First-principles data

| crystal | case | theory | remark | result |
|---|---|---|---|---|
| Ru(0001) with 1 ML of H in fcc sites | C atom (in C4H10AlO; bonded to H, O and 2 C) of reacted AlMe2(OiPr) (split into C4H10AlO (on Ru) and CH4 (with H from the slab, with no bond to the surface)), areal coverage of 0.99 per square nanometer | RPBE ΔSCF on r2SCAN+rVV10 geometries | not checked against measurements; other products may be lower | core-level C 1s binding-energy shift (relative to C bonded to H, O and 2 C in gaseous AlMe2(OiPr), after adding the adsorbate-free surface's work function) -1.01 eV |
| α-cristobalite SiO₂(101) slab with single (Q3) silanols at a coverage of 4.9 nm⁻² | C atom (in C12H31MoN4; bonded to 3 H and N; one of 4 alike) of the adsorbed product of the step O-H* + Mo(NtBu)2(NMe2)2 → O-Mo(NtBu)(NHtBu)(NMe2)2*, areal coverage of 0.61 per square nanometer | r2SCAN ΔSCF on r2SCAN+rVV10 geometries | not checked against measurements; the product may have lower forms | core-level C 1s binding-energy shift (relative to C bonded to 3 H and N in gaseous Mo(NtBu)2(NMe2)2) -0.13 eV; initial-state part of the C 1s shift (relative to C bonded to 3 H and N in gaseous Mo(NtBu)2(NMe2)2) 0.63 eV; final-state (screening) part of the C 1s shift (relative to C bonded to 3 H and N in gaseous Mo(NtBu)2(NMe2)2) -0.76 eV |
| adsorbate-free Mo (110) facet | C atom (in C8H13Pt; bonded to H and 2 C, and to 2 Mo of the surface) of the adsorbed product of the step Pt(MeCp)Me3 → Pt(MeCp)Me2* + Me*, areal coverage of 0.89 per square nanometer | r2SCAN ΔSCF on r2SCAN+rVV10 geometries | not checked against measurements; the product may have lower forms | core-level C 1s binding-energy shift (relative to C bonded to H, 2 C and Pt in gaseous Pt(MeCp)Me3, 1.43, 1.43 and 2.33 Å from its heavy neighbours, after adding the adsorbate-free surface's work function) -1.23 eV; initial-state part of the C 1s shift (relative to C bonded to H, 2 C and Pt in gaseous Pt(MeCp)Me3, 1.43, 1.43 and 2.33 Å from its heavy neighbours, after adding the adsorbate-free surface's work function) 1.25 eV; final-state (screening) part of the C 1s shift (relative to C bonded to H, 2 C and Pt in gaseous Pt(MeCp)Me3, 1.43, 1.43 and 2.33 Å from its heavy neighbours, after adding the adsorbate-free surface's work function) -2.48 eV |
| a-Si₃N₄ surface at coverages of 4.3 nm⁻² for NH₂ and 4.3 nm⁻² for NH | C atom (bonded to H, 2 C and Mg; one of 6 alike) of intact adsorbed MgCp2, areal coverage of 0.86 per square nanometer | PBEsol ΔSCF on r2SCAN+rVV10 geometries | not checked against measurements; one small patch, and a learned potential made the glass; the surface is metastable, as it has a lower form; partly dissociated, with a bond stretched by over 18% | core-level C 1s binding-energy shift (relative to C bonded to H, 2 C and Mg in gaseous MgCp2) -2.38 eV |